Simulation summary

In4NP2Sb [No. 115], +6.75% shear strain between [001] and [100]
functional: PBE
ΔE vs. the undeformed cell: 11.46 meV atom⁻¹
σ_shear: 2.103 GPa

ordered Mg0.5Cd0.5S0.5Te0.5 [No. 156], +1% biaxial strain in the (0001) plane
functional: PET-OMAD-S (machine-learned potential)
ΔE vs. the undeformed cell: 1.235 meV atom⁻¹
mean in-plane normal stress in the tension-positive convention: 0.684 GPa

titanium oxide (TiO2) [No. 227], +2.25% biaxial strain in the (001) plane, other dimensions held
functional: Buckingham (force field)
ΔE vs. the undeformed cell: 12.53 meV atom⁻¹
mean in-plane normal stress in the tension-positive convention: 3.345 GPa

ordered Ge0.25Si0.75 [No. 31], +1.5% biaxial strain in the (001) plane
functional: MACE-MPA-0 (machine-learned potential)
ΔE vs. the undeformed cell: 3.590 meV atom⁻¹
mean in-plane normal stress in the tension-positive convention: 1.811 GPa

sodium zinc fluoride (NaZnF3) [No. 62], +1.5% biaxial strain in the (001) plane
functional: r²SCAN
ΔE vs. the undeformed cell: 1.842 meV atom⁻¹
mean in-plane normal stress in the tension-positive convention: 1.891 GPa

In4P3As [R3m], +3.38% shear strain between [1-100] and [0001]
functional: PBEsol
ΔE vs. the undeformed cell: 2.555 meV atom⁻¹
σ_shear: 0.933 GPa

scandium indium bismuth oxide (ScInBi2O6) [No. 146], +4.5% shear strain between [0001] and [11-20]
functional: r²SCAN
ΔE vs. the undeformed cell: 3.387 meV atom⁻¹
σ_shear: 1.732 GPa

ordered Ba0.5Ca0.5TiO3 [No. 99], -1% biaxial strain in the (001) plane
functional: PBE
ΔE vs. the undeformed cell: 0.673 meV atom⁻¹
mean in-plane normal stress in the tension-positive convention: -0.893 GPa

magnesium tin sulfide (MgSnS2), atomically thin sheet, +4% uniaxial strain along a shortest lattice vector
functional: PET-OMAD-S (machine-learned potential)
ΔE vs. the undeformed cell: 4.016 meV atom⁻¹
2D uniaxial stress σ (positive in tension): 0.943 N/m

intermetallic Fe7Ni [No. 123], +1.5% shear strain between [110] and [001]
functional: EAM (force field)
ΔE vs. the undeformed cell: 1.127 meV atom⁻¹
σ_shear: 2.075 GPa

intermetallic Li2PdIn [No. 216], -2% uniaxial strain along [111]
functional: PET-OMat-S (machine-learned potential)
ΔE vs. the undeformed cell: 1.805 meV atom⁻¹
uniaxial stress (tension positive): -1.825 GPa

Mg2Cd2Se3Te [Cm], +2.4% biaxial strain in the (001) plane, other dimensions held
functional: PBE
ΔE vs. the undeformed cell: 9.478 meV atom⁻¹
mean in-plane normal stress in the tension-positive convention: 2.053 GPa

intermetallic CoFe [No. 38], -1.2% biaxial strain in the (100) plane
functional: EAM (force field)
ΔE vs. the undeformed cell: 3.801 meV atom⁻¹
mean in-plane normal stress in the tension-positive convention: -4.613 GPa

intermetallic Co2Pt3PdNi2 [No. 25], -2% biaxial strain in the (100) plane
functional: MACE-MPA-0 (machine-learned potential)
ΔE vs. the undeformed cell: 9.997 meV atom⁻¹
mean in-plane normal stress in the tension-positive convention: -6.217 GPa

ordered CdSe0.75Te0.25 [No. 8], +2.25% shear strain between [010] and [100]
functional: bond-order (force field)
ΔE vs. the undeformed cell: 0.679 meV atom⁻¹
σ_shear: 0.350 GPa

hafnium carbide (HfC) [No. 186], -1.5% biaxial strain in the (0001) plane, other dimensions held
functional: PBE
ΔE vs. the undeformed cell: 9.068 meV atom⁻¹
mean in-plane normal stress in the tension-positive convention: -6.275 GPa

Mg3P4Sb2 [No. 215], +3.6% biaxial strain in the (001) plane
functional: PBE
remark: doubtful
ΔE vs. the undeformed cell: 13.70 meV atom⁻¹

titanium gallium antimonide (TiGaSb) [No. 43], +0.75% shear strain between [001] and [010]
functional: MACE-MPA-0 (machine-learned potential)
ΔE vs. the undeformed cell: 0.091 meV atom⁻¹
σ_shear: 0.212 GPa

AsB3P2 [No. 119], +1% uniaxial strain along [100]
functional: MACE-MPA-0+D3(BJ) (machine-learned potential)
ΔE vs. the undeformed cell: 0.920 meV atom⁻¹
uniaxial stress (tension positive): 2.426 GPa

indium gallium oxide (InGaO3) [No. 148], -2.4% uniaxial strain along [1-100], other dimensions held
functional: PET-OMat-S (machine-learned potential)
ΔE vs. the undeformed cell: 6.510 meV atom⁻¹
uniaxial stress (tension positive): -7.594 GPa

BaSrTi2O6 [Amm2], +3% biaxial strain in the (001) plane
functional: rigid-ion Morse (force field)
remark: doubtful
ΔE vs. the undeformed cell: 22.85 meV atom⁻¹
mean in-plane normal stress in the tension-positive convention: 9.341 GPa

alpha-O2Pt [No. 164], +3.6% biaxial strain in the (0001) plane
functional: PET-MAD-S 1.6+D3(BJ) (machine-learned potential)
ΔE vs. the undeformed cell: 39.79 meV atom⁻¹
mean in-plane normal stress in the tension-positive convention: 15.56 GPa

hexagonal GeSb4Te7 [P-3m1], +1% uniaxial strain along [0001]
functional: LDA
ΔE vs. the undeformed cell: 0.377 meV atom⁻¹
uniaxial stress (tension positive): 0.407 GPa

Bi3SbSeTe5 [Cm], +2% biaxial strain in the (100) plane
functional: PET-OMat-S+D3(BJ) (machine-learned potential)
ΔE vs. the undeformed cell: 3.998 meV atom⁻¹
mean in-plane normal stress in the tension-positive convention: 1.000 GPa

MgZnCl4 [P-4m2], +2% uniaxial strain along [110], other dimensions held
functional: rev-vdW-DF2
ΔE vs. the undeformed cell: 0.444 meV atom⁻¹
uniaxial stress (tension positive): 0.610 GPa

gallium aluminum oxide (GaAlO3) [No. 8], +1.5% biaxial strain in the (001) plane
functional: SevenNet-l3i5 (machine-learned potential)
ΔE vs. the undeformed cell: 4.968 meV atom⁻¹
mean in-plane normal stress in the tension-positive convention: 5.096 GPa

lead cadmium sulfide (PbCdS2) [No. 8], -1.5% uniaxial strain along [001]
functional: PET-OMat-S (machine-learned potential)
ΔE vs. the undeformed cell: 0.948 meV atom⁻¹
uniaxial stress (tension positive): -0.860 GPa

NaO2Sb [No. 99], +1% biaxial strain in the (110) plane
functional: PBEsol
ΔE vs. the undeformed cell: 0.936 meV atom⁻¹
mean in-plane normal stress in the tension-positive convention: 1.225 GPa

vacancy-ordered double perovskite Br6K2Pt, -1.5% biaxial strain in the (001) plane
functional: LDA
ΔE vs. the undeformed cell: 1.386 meV atom⁻¹
mean in-plane normal stress in the tension-positive convention: -0.527 GPa

ordered AlP0.25As0.75 [No. 25], +2% biaxial strain in the (001) plane
functional: GFN1-xTB (tight binding)
ΔE vs. the undeformed cell: 4.239 meV atom⁻¹
mean in-plane normal stress in the tension-positive convention: 1.529 GPa

BiGeSb3Te7 [No. 156], -0.75% biaxial strain in the (0001) plane
functional: rev-vdW-DF2
ΔE vs. the undeformed cell: 0.796 meV atom⁻¹
mean in-plane normal stress in the tension-positive convention: -0.527 GPa

iron chromium oxide (FeCrO4), atomically thin sheet, +1.5% uniaxial strain in its plane, at right angles to a shortest lattice vector
functional: PET-OMat-S (machine-learned potential)
ΔE vs. the undeformed cell: 0.660 meV atom⁻¹
2D uniaxial stress σ (positive in tension): 0.230 N/m